wurtzite MgO (P63mc), -2.4% uniaxial strain along [1-100] by SCAN → strain-induced change in total energy 2.744 meV per atom, longitudinal stress in uniaxial tension (+) or compression (−) -3.029 GPa
LaYScAlO$_6$ (No. 146), +0.8% biaxial strain in the (10-10) plane by DFT-PBE (remark: doubtful) → hole effective mass m$_h$* harmonically averaged over directions 1.754 m_e
HfZr$_2$O$_6$ (No. 164) by DFT-PBE → cell volume per atom 11.1 Å^3/atom
PbBi$_2$RuO$_6$ (No. 25), at 4 GPa by DFT-PBEsol → cell volume per atom 14.8 Å^3/atom